Computed values

| formula | symmetry | system | functional | remark | result |
|---|---|---|---|---|---|
| cluster of 4 Re atoms on Pt(111) | - | minimum-energy configuration found, non-reacted with the surface | GGA-PBEsol | the same calculation in r2SCAN+rVV10 missed its lab check | binding energy per atom relative to isolated adatoms (positive = bound) 1.22 eV; E_(N−1) + E_1 − E_N (adsorbed clusters and isolated adatom) 1.91 eV; E_f/atom, referenced to the bulk metal 1.77 eV; average energy per atom needed to remove all atoms of the cluster from the surface to vacuum as free atoms 7.01 eV; energy required to break up into separate 2- and 2-atom clusters on the surface 2.58 eV |
| *CH3CCH → *CH2CCH + *H on Ni2Al3(10-11) (Al-terminated) | - | - | rev-vdW-DF2 | not checked against measurements | reaction energy for separately adsorbed reactants and products -0.08 eV |
| monoclinic ZrO2 | P21/c | La on Zr's site next to Nb on Zr's site, charge +1, spin 1/2, about C1 symmetry, nucleus: Zr with 7 O at 2.01 to 2.50 Å, 2.21 Å from the atom with the most spin | PBEsol on HSE06 geometries | a lower, rearranged state exists; the isotropic part lacks core polarization | anisotropic component (A∥ − A_iso)/2 of the ⁹¹Zr hyperfine tensor -1.30 MHz |
| gas-phase oxidative addition Ru(chd)(CO)2 + H2S → RuH(chd)(SH)(CO)2 | - | chd: 1,3-cyclohexadiene | ωB97M-V//ωB97X-D3(BJ) | - | quantum tunnelling correction factor at 100 °C from the Eckart model for the highest transition state 1; quantum tunnelling correction factor at 200 °C from the Eckart model for the highest transition state 1; quantum tunnelling correction factor at 300 °C from the Eckart model for the highest transition state 1; quantum tunnelling correction factor at 400 °C from the Eckart model for the highest transition state 1 |
| θ-aluminium oxide | C2/m, #12 | defect pair of N replacing O and Mg replacing Al, lowest-energy structure taken separately for each charge | r²SCAN | the pair may not be bound; not checked against measurements | relaxation volume in charge state -1 with the Fermi level at the valence band maximum 7.8 Å³; relaxation volume ΔV_rel of the -1 charge state, Fermi energy at the conduction band edge 0.6 Å³ |
| monoclinic gallia | - | Sb replacing Ga, on Ga bonded to 6 O at 2.00 Å on average, magnetization 1 μB per cell at charge +1 and 0 μB per cell at charge 0 | r²SCAN | one charge is never the lowest (negative U); this method missed its lab check | E(+1/0) - E_VBM 2.51 eV; E_CBM - E(+1/0) 0.51 eV |
| amorphous oxide of In and Zn in the atomic ratio 1:2 | - | Zn atom (bonded to 4 O and 1 H; to 5 O without the defect; 1.99 Å from the defect) at an O vacancy holding two H (charge +2; as one H on metal and a hydroxyl; the missing O was bonded to 1 In and 3 Zn; nearest metals Zn at 1.7 Å, In at 1.9 Å, Zn at 2.2 Å, Zn at 2.7 Å and In at 3.3 Å) | r²SCAN | such values missed their lab check; a learned potential made the glass | nuclear quadrupole coupling constant C_Q of ⁶⁷Zn -11.8 MHz; η (EFG) 0.66 |
| amorphous oxide of Ga and Zn in the atomic ratio 1:1 | - | Zn atom (bonded to 4 O; 2.86 Å from the defect) at an O vacancy holding two H (charge 0; as two H on metals; the missing O was bonded to 2 Ga and 1 Zn; nearest metals Ga at 1.7 Å, Ga at 2.0 Å, Zn at 2.4 Å, Zn at 3.0 Å and Zn at 3.3 Å) | LAK on r2SCAN geometries | such values missed their lab check; a learned potential made the glass | nuclear quadrupole coupling constant C_Q of ⁶⁷Zn 23.0 MHz |
| Si–N bond cleavage by aqueous OH⁻ in the silicon nitride cluster model Si(NH2)3-NH2 | - | 2 additional explicit H₂O, etchant at 1 mol L⁻¹, associative reaction path | ωB97M-V/C-PCM//B3LYP-D4 | this method missed its lab check | Gibbs free energy of the reactant complex relative to the separated reactants at 25 °C 35.5 kJ/mol; activation free energy ΔG‡ from the isolated reactants to TS1 at 25 °C (H transfer with formation of the Si-O bond) 68.8 kJ/mol; Gibbs free energy of the first intermediate (adduct) relative to the separated reactants at 25 °C 39.4 kJ/mol; relative free energy at 25 °C of the adduct formed as the second intermediate, with the sum of the isolated reactants set to zero 35.3 kJ/mol; G(TS3, Si-N breaking) − ΣG(isolated reactants) at 25 °C 39.6 kJ/mol; product-complex free energy at 25 °C, referenced to the free reactants -28.9 kJ/mol |
| reaction Cu(Me-amd)* → Cu(CH3NC(CH3)NCH2)* + H* on Al-terminated θ-CuAl2(001) precovered with 6.8 CH3 per nm² | - | 1.46 nm² cell, Me-amd: N,N'-dimethylacetamidinate | RPBE//rev-vdW-DF2 | the surface itself rearranges; the layer rearranges into a higher form than its reference, and a lower one may exist | forward activation barrier from the adsorbed reactant 1.73 eV; E_a,app (from the gas-phase reactant) 0.27 eV; change in apparent activation energy relative to the clean surface, both measured from the gas phase 2.38 eV |
| H-capped Ge(111) with H bonded 1:1 to the top-layer Ge atoms | - | Mo atom (in ClMoO2; bonded to 2 O and Cl, and to Ge of the surface) of the adsorbed product of the step Ge-H* + MoO2Cl2 → Ge-MoO2Cl* + HCl, surface coverage 0.80 nm⁻² | HSE06 ΔSCF on r2SCAN+rVV10 geometries | its lab check passed, but had no case like this; its calibration, in a metal, may not carry over; the product may have lower forms; less sure, as electrons probably drifted into a level that the hole pulls down; less sure for a transition metal in a compound | Mo 3d5/2 binding energy (referenced to the vacuum level of the adsorbate-free surface, calibrated to one measured line) 235.95 eV |
| hexagonal lanthanum(III) oxide | P-3m1, #164 | Sn replacing La, charge -2, spin 1/2, about C1 symmetry, nucleus: La with 7 O at 2.32 to 2.81 Å, 4.03 Å from the atom with the most spin, mean of 2 alike | PBEsol on HSE06 geometries | this charge is never the stable one | N↑ − N↓ in the atom's Voronoi cell 0.007 electrons |
| Ti:Hf0.5Zr0.5O2 in the antipolar Pbca phase, 12.5 cation% Ti | - | epitaxially strained to the (001) plane of the polar phase at -2% biaxial strain, in its own lowest-energy orientation, single Hf14Zr14Ti4O64 SQS | r2SCAN+rVV10 | - | Q_Bader(Ti), mean 2.35 e; Q_Bader(Hf), mean 2.73 e; Q_Bader(Zr), mean 2.69 e; Q_Bader(O), mean -1.33 e |
| wurtzite aluminium nitride | - | defect pair of Zn replacing Al and Si replacing Al, charge +1, spin 1/2, about C1 symmetry, nucleus: Al with 4 N at 1.86 to 1.92 Å, 1.9 Å from the atom with the most spin | HSE | the isotropic part lacks core polarization | isotropic ²⁷Al HFCC -25.7 MHz; ²⁷Al dipolar hyperfine coupling b (A_∥ = a_iso + 2b) 1.23 MHz |
| zinc-blende GaAs | F-43m | C on As's site next to a vacancy of As, charge -1, spin 1/2, about C1 symmetry, nucleus: Ga with 3 As at 2.50 to 2.65 Å and 1 Ga at 2.84 Å, 3.51 Å from the atom with the most spin | r2SCAN on HSE06 geometries | this charge is never the stable one; the isotropic part lacks core polarization; in a test radical the isotropic part was over 25% off the all-electron value | Fermi contact term for ⁶⁹Ga 206 MHz; ⁶⁹Ga anisotropic hyperfine parameter b (A∥ = a + 2b) 10.5 MHz |
| cubic metallic rhodium | Fm-3m, #225 | decohesion at a (111) layer of rhenium atoms substituting for rhodium, Γ_Re = 4.0 nm⁻² (1 per 4 primitive 2D cells), cell charge q = 0, cleaved between atomic planes spaced by 2.19 Å | r²SCAN | r2SCAN probably overstates the clean faces' magnetism | energy per unit area to pull the two half-crystals rigidly apart by 0.25 Å 0.481 J m-2; energy per unit area to pull the two half-crystals rigidly apart by 0.45 Å 1.194 J m-2; energy per unit area to pull the two half-crystals rigidly apart by 0.65 Å 1.935 J m-2; energy per unit area to pull the two half-crystals rigidly apart by 0.9 Å 2.754 J m-2; energy per unit area to pull the two half-crystals rigidly apart by 1.4 Å 3.894 J m-2; energy per unit area to pull the two half-crystals rigidly apart by 2.2 Å 4.688 J m-2 |